First-principles data

## TiO2 in the rutile structure, (111) film clamped to the lattice of WO2, space group C2/c, the ideal rutile cell's axes a ≤ b, single domain at 0 K and fixed strain
PBEsol results
remark: the same calculation in r2SCAN+rVV10 missed its lab check; undoped rutile TiO2 comes out much too soft
large-signal εr (E ⊥ film plane, ±1 MV/cm): 107
induced out-of-plane polarisation at a field of 1 MV/cm: 9.35 μC/cm2
capacitive energy density at 1 MV/cm (E ⊥ film plane): 4.60 J/cm³

## (111) rs-MgO/rs-BeO SL, 4 and 2 cation planes in turn, stress-free, space group Cm, pseudocubic axes a ≤ b ≤ c, single domain at 0 K and fixed strain
LDA results
remark: not checked against measurements; the rock-salt cell is partly reconstructed; functionals give different space groups; r2SCAN+rVV10 misses the rise in permittivity seen in real (Be,Mg)O films
effective dielectric permittivity across the layers for a field swing of ±1 MV/cm: 9.53
change in cross-plane polarization from 0 to 1 MV/cm: 0.76 μC/cm2
capacitive energy density with an electric field of 1 MV/cm across the layers: 0.38 J/cm³

## SrSnO3 crystallized in a perovskite lattice, (110)-oriented film under -2% biaxial strain, Pnma phase, pseudocubic axes with a ≤ b, single domain, constant strain, T = 0 K
PBEsol results
remark: not checked against measurements
large-signal εr (E ⊥ film plane, ±1 MV/cm): 16.3
induced out-of-plane polarisation at a field of 1 MV/cm: 1.36 μC/cm2
capacitive energy density at 1 MV/cm (E ⊥ film plane): 0.68 J/cm³

## perovskite (SrTiO3)_8 containing 2 substitutional Hf at Ti positions, one quasi-random cell, stress-free, space group Cmc21, pseudocubic axes a ≤ b ≤ c, single domain at 0 K and fixed strain
LDA results
remark: the same calculation in r2SCAN+rVV10 missed its lab check; functionals give different space groups; the cell is polar, so this may be a frozen ferroelectric's response; omits the quantum motion that keeps real SrTiO3 non-polar
b-axis large-signal dielectric constant κ for a ±1 MV/cm field swing: 147
induced dipole moment per unit volume along b in a 1 MV/cm field: 12.89 μC/cm2
stored energy density U under an electric field of 1 MV/cm along b: 4.60 J/cm³

## perovskite (SrTiO3)_4 containing 3 substitutional Ba at Sr positions, lowest arrangement found, (111) film at 0% biaxial strain, space group Pm, pseudocubic axes a ≤ b ≤ c, single domain at 0 K and fixed strain
r²SCAN+rVV10 with PBEsol's Born charges and ε∞ results
remark: this method missed its lab check; for one orientation of the dopants; seems to include a switch that may be irreversible; the cell is polar, so this may be a frozen ferroelectric's response; omits the quantum motion that keeps real SrTiO3 non-polar
large-signal εr (E ⊥ film plane, ±1 MV/cm): 181
field-induced polarization perpendicular to the film at 1 MV/cm, for the stiffer field polarity: 7.01 μC/cm2
volumetric energy storage density (ESD) at 1 MV/cm across the film thickness in the stiffer bias polarity: 3.50 J/cm³

## anatase TiO2 with 4 Al for Ti and 2 O vacancies in 16 formula units, lowest arrangement found, stress-free, space group P-1, the ideal anatase cell's axes a ≤ b, single domain at 0 K and fixed strain
r²SCAN+rVV10 with PBEsol's Born charges and ε∞ results
remark: this method missed its lab check; a lower form of the anatase cell exists
b-axis large-signal dielectric constant κ for a ±1 MV/cm field swing: 21.1
induced dipole moment per unit volume along b in a 1 MV/cm field: 1.78 μC/cm2
stored energy density U under an electric field of 1 MV/cm along b: 0.89 J/cm³

## rutile-phase TiO2 containing 1 Mg and 2 Sb in place of Ti atoms per 8 formula units, energetically preferred among the configurations studied, no residual stress, space group No. 44 (Imm2), a ≤ b (ideal rutile host axes), monodomain at 0 K with strain held fixed
PBEsol results
remark: the same calculation in r2SCAN+rVV10 missed its lab check; the cell is polar, so this may be a frozen ferroelectric's response; its symmetry isn't settled; undoped rutile TiO2 comes out much too soft
b-axis large-signal dielectric constant κ for a ±1 MV/cm field swing: 116
induced dipole moment per unit volume along b in a 1 MV/cm field: 10.17 μC/cm2
stored energy density U under an electric field of 1 MV/cm along b: 3.36 J/cm³

## Ruddlesden-Popper Ba2ZrO4, (001) film at 0% biaxial strain, space group P42/ncm, the ideal Ruddlesden-Popper cell's axes a ≤ b, single domain at 0 K and fixed strain
LDA results
remark: not checked against measurements; functionals give different space groups
large-signal εr (E ⊥ film plane, ±1 MV/cm): 19.7
induced out-of-plane polarisation at a field of 1 MV/cm: 1.66 μC/cm2
capacitive energy density at 1 MV/cm (E ⊥ film plane): 0.83 J/cm³

## Ruddlesden-Popper phase Ba3Ti2O7, (001) film at +2% biaxial strain, space group Fmm2, the ideal Ruddlesden-Popper cell's axes a ≤ b, single domain at 0 K and fixed strain
r²SCAN+rVV10 with PBEsol's Born charges and ε∞ results
remark: this method missed its lab check
large-signal εr (E ⊥ film plane, ±1 MV/cm): 23.2
induced out-of-plane polarisation at a field of 1 MV/cm: 1.97 μC/cm2
capacitive energy density at 1 MV/cm (E ⊥ film plane): 0.98 J/cm³

## rutile TiO2 with 1 Ti replaced by Al and 1 O by F in a supercell of 8 formula units, lowest-energy arrangement identified, coherent (110) epitaxial film on IrO2, Cm, a ≤ b in the ideal rutile setting, single-domain constant-strain response at 0 K
LDA results
remark: the same calculation in r2SCAN+rVV10 missed its lab check; the cell is polar, so this may be a frozen ferroelectric's response; undoped rutile TiO2 comes out much too soft
large-signal εr (E ⊥ film plane, ±1 MV/cm): 81.8
field-induced polarization perpendicular to the film at 1 MV/cm, for the stiffer field polarity: 7.05 μC/cm2
volumetric energy storage density (ESD) at 1 MV/cm across the film thickness in the stiffer bias polarity: 3.46 J/cm³

## Ruddlesden-Popper phase Ca2TiO4, (001) film at 0% biaxial strain, space group Pbca, the ideal Ruddlesden-Popper cell's axes a ≤ b, single domain at 0 K and fixed strain
LDA results
remark: the same calculation in r2SCAN+rVV10 missed its lab check
large-signal εr (E ⊥ film plane, ±1 MV/cm): 17.5
induced out-of-plane polarisation at a field of 1 MV/cm: 1.46 μC/cm2
capacitive energy density at 1 MV/cm (E ⊥ film plane): 0.73 J/cm³

## anatase TiO2 with 1 Si for Ti in 8 formula units, (101) film at 0% biaxial strain, space group P-42m, the ideal anatase cell's axes, single domain at 0 K and fixed strain
PBEsol results
remark: the same calculation in r2SCAN+rVV10 missed its lab check
large-signal εr (E ⊥ film plane, ±1 MV/cm): 42.8
field-induced polarization perpendicular to the film at 1 MV/cm, for the stiffer field polarity: 3.68 μC/cm2
volumetric energy storage density (ESD) at 1 MV/cm across the film thickness in the stiffer bias polarity: 1.83 J/cm³

## rutile TiO2 with 3 Ti replaced by Ce in a supercell of 8 formula units, one quasi-random cell, stress-free, space group C2, the ideal rutile cell's axes a ≤ b, single domain at 0 K and fixed strain
LDA results
remark: the same calculation in r2SCAN+rVV10 missed its lab check; the cell is polar, so this may be a frozen ferroelectric's response; undoped rutile TiO2 comes out much too soft
effective dielectric constant along the c axis over a ±1 MV/cm field range: 49.5
change in c-axis polarization from 0 to 1 MV/cm: 4.30 μC/cm2
dielectric energy density at an applied field of 1 MV/cm in the c direction: 2.15 J/cm³

## oxygen-deficient Al-doped rutile TiO2 (2 Ti-site Al and 1 O vacancy in 16 f.u.), energetically preferred among the configurations studied, no residual stress, space group No. 8 (Cm), a ≤ b (ideal rutile host axes), monodomain at 0 K with strain held fixed
PBEsol results
remark: the same calculation in r2SCAN+rVV10 missed its lab check; functionals disagree on whether it's polar; seems to include a switch that may be irreversible; the cell is polar, so this may be a frozen ferroelectric's response; undoped rutile TiO2 comes out much too soft
effective dielectric constant along the c axis over a ±1 MV/cm field range: 271
polarization change ΔP from 0 to 1 MV/cm along the stiffer of the ±c directions: 11.93 μC/cm2
capacitive energy density on charging to 1 MV/cm along +c or −c, whichever is dielectrically stiffer: 4.99 J/cm³
induced polarization at 1 MV/cm in the softer direction along the c axis: 35.89 μC/cm2
c-axis energy storage density (ESD) at 1 MV/cm for the softer polarity: 5.05 J/cm³

## In-doped anatase TiO2 with 2 In substituting for Ti and 1 oxygen vacancy per 24 formula units, lowest arrangement found, stress-free, space group Pmm2, the ideal anatase cell's axes a ≤ b, single domain at 0 K and fixed strain
r²SCAN+rVV10 with PBEsol's Born charges and ε∞ results
remark: this method missed its lab check
dielectric constant along a between fields of ±1 MV/cm: 64.6
ΔPa at E = 1 MV/cm: 5.63 μC/cm2
capacitive energy density at an a-axis electric field of 1 MV/cm: 2.61 J/cm³

## perovskite (SrTiO3)_8 containing 5 substitutional Zr at Ti positions, one stress-free quasi-random supercell, space group: P1, pseudocubic axes: a ≤ b ≤ c, single domain, temperature: 0 K, strain: fixed
r²SCAN+rVV10 with PBEsol's Born charges and ε∞ results
remark: not checked against measurements; the cell is polar, so this may be a frozen ferroelectric's response; omits the quantum motion that keeps real SrTiO3 non-polar
effective dielectric constant along the c axis over a ±1 MV/cm field range: 64.4
polarization change ΔP from 0 to 1 MV/cm along the stiffer of the ±c directions: 5.58 μC/cm2
capacitive energy density on charging to 1 MV/cm along +c or −c, whichever is dielectrically stiffer: 2.75 J/cm³
induced polarization at 1 MV/cm in the softer direction along the c axis: 5.65 μC/cm2
c-axis energy storage density (ESD) at 1 MV/cm for the softer polarity: 2.79 J/cm³

## rutile TiO2 with 4 interstitial H and 1 Ti vacancy in 16 formula units, lowest arrangement found, stress-free, space group C2/m, the ideal rutile cell's axes a ≤ b, single domain at 0 K and fixed strain
LDA results
remark: the same calculation in r2SCAN+rVV10 missed its lab check; functionals disagree on whether it's polar; undoped rutile TiO2 comes out much too soft
effective dielectric constant along the c axis over a ±1 MV/cm field range: 188
change in c-axis polarization from 0 to 1 MV/cm: 16.52 μC/cm2
dielectric energy density at an applied field of 1 MV/cm in the c direction: 7.56 J/cm³

## rutile TiO2 with 2 Ti replaced by Ce in a supercell of 8 formula units, one quasi-random cell, stress-free, space group P1, the ideal rutile cell's axes a ≤ b, single domain at 0 K and fixed strain
LDA results
remark: the same calculation in r2SCAN+rVV10 missed its lab check; the rutile cell is partly reconstructed; the cell is polar, so this may be a frozen ferroelectric's response; undoped rutile TiO2 comes out much too soft
dielectric constant along a between fields of ±1 MV/cm: 67.5
field-induced polarization along a at 1 MV/cm (stiffer sense): 5.66 μC/cm2
stored energy density ∫E dP from 0 to 1 MV/cm along a, in the stiffer sense: 2.80 J/cm³
induced polarization along the a axis at 1 MV/cm for the softer field polarity: 6.11 μC/cm2
energy storage density (ESD) at 1 MV/cm in the softer of the ±a directions: 3.09 J/cm³

## anatase TiO2 with 1 Mg for Ti and 1 interstitial Mg in 8 formula units, lowest arrangement found, stress-free, space group P1, the ideal anatase cell's axes a ≤ b, single domain at 0 K and fixed strain
r²SCAN+rVV10 with PBEsol's Born charges and ε∞ results
remark: this method missed its lab check; the cell is polar, so this may be a frozen ferroelectric's response
dielectric constant along a between fields of ±1 MV/cm: 44.8
field-induced polarization along a at 1 MV/cm (stiffer sense): 3.83 μC/cm2
stored energy density ∫E dP from 0 to 1 MV/cm along a, in the stiffer sense: 1.91 J/cm³
induced polarization along the a axis at 1 MV/cm for the softer field polarity: 3.93 μC/cm2
energy storage density (ESD) at 1 MV/cm in the softer of the ±a directions: 1.97 J/cm³

## CaTiO3 crystallized in a perovskite lattice, (001) film at -2% biaxial strain, space group Pm, pseudocubic axes a ≤ b, single domain at 0 K and fixed strain
r²SCAN+rVV10 with PBEsol's Born charges and ε∞ results
remark: this method missed its lab check; seems to include a switch that may be irreversible; the cell is polar, so this may be a frozen ferroelectric's response; r2SCAN+rVV10 overestimates undoped CaTiO3's permittivity
large-signal εr (E ⊥ film plane, ±1 MV/cm): 296
field-induced polarization perpendicular to the film at 1 MV/cm, for the stiffer field polarity: 5.13 μC/cm2
volumetric energy storage density (ESD) at 1 MV/cm across the film thickness in the stiffer bias polarity: 2.39 J/cm³

## perovskite LaAlO3, (110) film at -2% biaxial strain, space group Imma, pseudocubic axes a ≤ b, single domain at 0 K and fixed strain
LDA results
remark: not checked against measurements
large-signal εr (E ⊥ film plane, ±1 MV/cm): 23.3
induced out-of-plane polarisation at a field of 1 MV/cm: 1.97 μC/cm2
capacitive energy density at 1 MV/cm (E ⊥ film plane): 0.99 J/cm³

## rock-salt polymorph of BaO, stress-free, space group Fm-3m, pseudocubic axes a ≤ b ≤ c, single domain at 0 K and fixed strain
PBEsol results
remark: not checked against measurements; the soft mode is very sensitive to the pseudopotentials
effective dielectric constant along the c axis over a ±1 MV/cm field range: 88.2
change in c-axis polarization from 0 to 1 MV/cm: 7.72 μC/cm2
dielectric energy density at an applied field of 1 MV/cm in the c direction: 3.48 J/cm³

## BaSnO3 crystallized in a perovskite lattice, monodomain I4/mcm phase under -3% (001) epitaxial strain, pseudocubic axes chosen so that a ≤ b, 0 K, lattice vectors fixed
PBEsol results
remark: not checked against measurements
large-signal εr (E ⊥ film plane, ±1 MV/cm): 23.5
induced out-of-plane polarisation at a field of 1 MV/cm: 1.99 μC/cm2
capacitive energy density at 1 MV/cm (E ⊥ film plane): 0.98 J/cm³

## TiO2 in the rutile structure, (110) film at +3% biaxial strain, space group Ima2, the ideal rutile cell's axes a ≤ b, single domain at 0 K and fixed strain
r²SCAN+rVV10 with PBEsol's Born charges and ε∞ results
remark: this method missed its lab check; the cell is polar, so this may be a frozen ferroelectric's response; undoped rutile TiO2 comes out much too soft
large-signal εr (E ⊥ film plane, ±1 MV/cm): 101
induced out-of-plane polarisation at a field of 1 MV/cm: 8.82 μC/cm2
capacitive energy density at 1 MV/cm (E ⊥ film plane): 4.35 J/cm³